Calculated properties

[PET-MAD-S 1.6 (machine-learned potential)] PbCu₃Pd₄ in I4/mmm, No. 139 (remark: without LO-TO splitting): highest phonon wavenumber at q = 0 (without LO–TO splitting) = 207 cm^-1
[DFT-PBEsol] NdCeMg₄Si₄ in I4/mmm, No. 139: atomic volume = 20.3 A^3/atom
[DFT (LDA)] SnCu₄Sc in F4̄3m, No. 216: near-Fermi-level density of states (DOS, window half-width ≈ 0.2 eV) = 0.661 states/eV per atom
[r²SCAN+D3(BJ)] Hf3SSeTe4 in P3m1, -0.8% biaxial strain in the (0001) plane: out-of-plane strain normal to (0001) = 0.433 %
[r²SCAN+D3(BJ)] SeO2 in Pmc21, -2% biaxial strain in the (010) plane: hole conductivity effective mass (directional harmonic mean) = 2.486 m_e, median optical transition energy = 7.273 eV, strain-induced change in total energy = 3.546 meV per atom, direction-averaged in-plane stress σip (positive for tension) = -1.796 GPa
[DFT-r2SCAN] Pt2Pd3Ni3 in Pmmm (remark: doubtful: the result may have an error that comes from the set-up or the analysis): softest optical mode frequency at q = 0 (negative if unstable) = -140.1 cm^-1
[MACE-MPA-0 (machine-learned potential)] URh5Al2 in I4/mmm: second-order elastic constant C44 = 80.86 GPa, Voigt-Reuss-Hill Poisson ratio ν_VRH = 0.330, polycrystalline P-wave velocity = 5.259 km/s, transverse sound velocity vt of the polycrystalline aggregate = 2.648 km/s, θD from the mean sound velocity = 358.9 K
[HSE12s] hexagonal close-packed lanthanum metal: near-Fermi-level density of states (DOS, window half-width ≈ 0.2 eV) = 1.646 states/eV per atom, ⟨vF⟩ = 3.015 10⁵ m/s, VRH shear modulus G = 12.30 GPa, E_VRH = 31.83 GPa, second-order elastic constant C11 = 43.29 GPa, second-order elastic constant C12 = 13.86 GPa [experimental value: La (dhcp, P63/mmc): shear modulus = 14.9 GPa, Young's modulus = 38 GPa]
[DFT-HSE06] CuAg₂La₂ in C2/m, No. 12: atomic volume = 25.5 A^3/atom
[MACE-MPA-0 (machine-learned potential)] MoNb₂Hf in Immm, No. 71: VRH shear modulus G = 51.73 GPa, E_VRH = 141.4 GPa, Voigt-Reuss-Hill Poisson ratio ν_VRH = 0.366, polycrystalline P-wave velocity = 4.852 km/s, transverse sound velocity vt of the polycrystalline aggregate = 2.229 km/s, θD from the mean sound velocity = 283.5 K
[PET-OMat-S+D3(BJ) (machine-learned potential)] ruthenium tetraoxide in C2/c, No. 15, +1% (001) biaxial strain: strain-induced change in total energy = 0.320 meV per atom, direction-averaged in-plane stress σip (positive for tension) = 0.306 GPa
[HSE06+D3(BJ)] C6HBr2N3O6 in C2, at 3 GPa: theoretical direct band gap = 3.378 eV